DFT results

* InAg6Al in P4/mmm: WC mean density of states in a window of roughly ±0.2 eV centred on EF 0.258 states/eV per atom
* Hf2CSe MAX phase: DFT (LDA) mean density of states in a window of roughly ±0.2 eV centred on EF 0.173 states/eV per atom
* ZnGeSb2 in R3m, rhombohedral: DFT (r2SCAN) mean density of states in a window of roughly ±0.2 eV centred on EF 0.188 states/eV per atom, mean carrier speed at the Fermi energy 5.033 10⁵ m/s
* In3Se2 in R-3m, rhombohedral: hybrid DFT (HSE06) mean density of states in a window of roughly ±0.2 eV centred on EF 0.204 states/eV per atom
* MnCuGa2 in P4/mmm: DFT (PBEsol) mean density of states in a window of roughly ±0.2 eV centred on EF 0.399 states/eV per atom, mean carrier speed at the Fermi energy 4.827 10⁵ m/s, spin polarization near the Fermi level 18.68 %, Voigt–Reuss–Hill shear modulus 51.45 GPa, isotropic Young's modulus in the Voigt–Reuss–Hill (VRH) scheme 136.9 GPa, C11 229.9 GPa
* Hf2Ir2Co2GaAl in P-4m2, tetragonal: SCAN mean density of states in a window of roughly ±0.2 eV centred on EF 0.233 states/eV per atom, spin polarization near the Fermi level 98.86 %, maximum spin magnetic moment on a single atom 1.291 μB
* CoIr2In3 in P-3m1, trigonal, keeping the CoNi2In3 lattice: DFT (r2SCAN) mean density of states in a window of roughly ±0.2 eV centred on EF 0.346 states/eV per atom, spin polarization near the Fermi level 27.28 %, maximum spin magnetic moment on a single atom 1.432 μB
* CaPd2SiP in I4mm, tetragonal, uniaxially strained by +0.5% along [100]: DFT (r2SCAN) mean density of states in a window of roughly ±0.2 eV centred on EF 0.413 states/eV per atom, energy difference ΔE with respect to the unstrained lattice 0.162 meV per atom, σ_uniaxial (tensile > 0) 0.683 GPa
* CoPt in P-3m1, trigonal: LAK mean density of states in a window of roughly ±0.2 eV centred on EF 0.679 states/eV per atom, mean carrier speed at the Fermi energy 4.823 10⁵ m/s, spin polarization near the Fermi level -47.22 %, maximum spin magnetic moment on a single atom 2.150 μB; vs experiment: CoPt (CuAuI type, P4/mmm): ordered moment = 1.6 μB (for Co, ordered)
* Ti3RuRh2 in P4/mmm, tetragonal: TPSS mean density of states in a window of roughly ±0.2 eV centred on EF 1.033 states/eV per atom
* Pb5Sn3 in P4/mmm, tetragonal: r2SCAN-L (remark: doubtful) mean density of states in a window of roughly ±0.2 eV centred on EF 0.426 states/eV per atom
* KrF2 in Fm-3m, at 4 GPa: optPBE-vdW (remark: doubtful: a missing or small moment may come from starting with too little spin, or none) mean density of states in a window of roughly ±0.2 eV centred on EF 2.772 states/eV per atom, mean carrier speed at the Fermi energy 1.064 10⁵ m/s
* TiSnSSe3 in Cm, monoclinic, (100)-plane biaxial strain: +2%, cell clamped out of plane: r2SCAN-L mean density of states in a window of roughly ±0.2 eV centred on EF 0.267 states/eV per atom
* MgZrPt4Ga2 in Amm2, +3% biaxial strain in the (001) plane: SCAN+rVV10 mean density of states in a window of roughly ±0.2 eV centred on EF 0.347 states/eV per atom
* Tl2WBr6 in Fm-3m, cubic, -2% isotropic strain within the (111) plane: hybrid DFT (HSE06) (remark: doubtful: the cell isn't fully relaxed) mean density of states in a window of roughly ±0.2 eV centred on EF 1.030 states/eV per atom, energy difference ΔE with respect to the unstrained lattice 5.181 meV per atom, avg. in-plane stress (+ = tension) -0.460 GPa
* TiAu2 in I4/mmm, tetragonal: DFT (LDA) mean density of states in a window of roughly ±0.2 eV centred on EF 0.726 states/eV per atom, mean carrier speed at the Fermi energy 1.604 10⁵ m/s, maximum spin magnetic moment on a single atom 0.000 μB